When Na5HCl4 [R-3m] is calculated with GGA-PBEsol (remark: without LO-TO splitting), the highest optical phonon frequency at Γ is 704 cm^-1.
We ran r²SCAN on a neutral Se-on-S antisite in a sheet of In3GaSe3S (32-atom cell, from the pure elements) and found that its formation enthalpy is 0.1 eV.
When the (1 0 0) facet of intermetallic MgYAl4 [Immm] (4.5 Å slab) is calculated with HSE06, the work function Φ is 4.1 eV.
We ran PET-OMat-S (machine-learned potential) on Ni4La6N6Sb3P [Amm2] and found that its enthalpy of formation is -0.9 eV/atom.
We ran HSE06 on a neutral Cu vacancy (next to 4 Au and 8 Cu) in AuCu4 [Immm] (35-atom cell) and found that its N(E) within ~0.4 eV of E_F is 0.229 states/eV per atom.
When Sr2GaSiN [P21/m] is calculated with SOGGA11, the volume per atom is 25 Å³ per atom.
When a Ba dopant on a K site (site 2 of 2) in potassium lead mercury chloride K2PbHgCl6 [R3] (substituted fraction x = 1/6) is calculated with optB88-vdW (remark: doubtful: it includes the strain energy of another functional's geometry), the substitution energy is -2.1 eV.
When a (100)-oriented film of silver aluminate (AgAlO2) (~11 Å thick, outermost Ag replaced by Au) is calculated with MS0, the valence band maximum below the vacuum level is 6.1 eV.
When the (1 1 0) facet of potassium thallium selenide KTlSe3 [Cmc21] (12.0 Å slab) is calculated with WC, the EA is 3.7 eV.
When a Ca dopant on a W site in barium tungstate (BaWO4) [C2/c] (substituted fraction x = 1/4) is calculated with r²SCAN, the total magnetization of the cell is 4 μB and the maximum site-projected spin moment is 0.890 μB.
We ran PET-OMat-S (machine-learned potential) on a Mn dopant on a Cu site in copper mercury tin telluride Cu2HgSnTe4 [I-42m] (substituted fraction x = 1/8) and found that its substitution energy is 0.3 eV.
When the (10-10) facet of intermetallic Ti2RuAl3 [P63/mmc] (8.8 Å slab) is calculated with r²SCAN, the surface energy σ is 1.7 J m-2.
When a K dopant on a Sr site in strontium bismuth oxide SrBi2O4 [C2/m] (substituted fraction x = 1/4) is calculated with r2SCAN+D3(BJ)-ATM, the substitution energy is 5.0 eV.
When Ga substituting for Sn in Cd3SnSe4 [I-42m] (1 in 4) is calculated with r2SCAN+D3(BJ), the substitution energy is -0.3 eV.
We ran r2SCAN+D3(BJ) on a sheet of N2S3Cl2 [P21] (3 layers) and found that its CBM effective mass is 1.02 m_0.
We ran HSE06 on a P dopant on a Se site (next to 3 Cu and 3 Hf) in copper hafnium selenide Cu2HfSe3 [P-1] (substituted fraction x = 1/12) and found that its calculated width of the largest electronic gap close to E_F is 0.773 eV and its calculated E_LUMO − E_HOMO is 0.000 eV.